Simulation summary

Crystal	Space group	Method	Field gradient Vzz (C) [×10²¹ V/m²]	Field gradient's asymmetry (C)
CCaI₂N₂Yb	No. 8	r2SCAN+rVV10	-4.20	0.07